Formula & Space group & Case & Method & Remark & Result \\
\hline
SrVSi2O6 & No. 15 & calculated at 300 K & r²SCAN+U & - & lattice thermal conductivity (kL) 6.8 W/(m·K); kL (no isotope scattering) 6.9 W/(m·K); lattice thermal conductivity including grain-boundary scattering (100 nm grains) 4.9 W/(m·K); lattice thermal diffusivity (D_lat) 2.9 mm²/s; isochoric heat capacity Cv 2.38 MJ/(m³ K); anharmonic linewidth/frequency (heat-capacity-weighted, %) 1.2 \\
calcium molybdate & No. 12 & p-type conduction & r²SCAN with spin–orbit coupling & The holes are so heavy that they may hop rather than move in bands, which the calculation assumes & Seebeck coefficient at 600 K and a carrier concentration of 1e+18 cm⁻³ 843 μV K⁻¹; Seebeck coefficient at 600 K and a carrier concentration of 1e+19 cm⁻³ 645 μV K⁻¹; Seebeck coefficient at 600 K and a carrier concentration of 1e+20 cm⁻³ 447 μV K⁻¹; Seebeck coefficient at 600 K and a carrier concentration of 1e+21 cm⁻³ 253 μV K⁻¹ \\